Crystal & System & Method & Remark & XPS chemical shift of Ta 4f7/2 from the substrate component [eV] & Ta 4f7/2 core-level shift excluding final-state screening, relative to the same line of the substrate [eV] & Relaxation contribution to the Ta 4f7/2 chemical shift with respect to the substrate peak [eV] \\
\hline
adsorbate-free cubic-phase TaN(100) with structural distortion & surface Ta atom (bonded to H and 5 N; 0.7 Å below the adsorbate-free surface's top heavy atom) beside intact adsorbed SiHMe3, surface coverage 0.65 nm⁻² & r²SCAN ΔSCF on r²SCAN+rVV10 geometries & its lab check passed, but had no case like this; the thin slab distorts; the surface is metastable, as it has a lower form; the slab is probably too thin, so it may be 0.4 eV off; at best metastable, as a reacted form is lower & -0.10 & -0.21 & 0.11 \\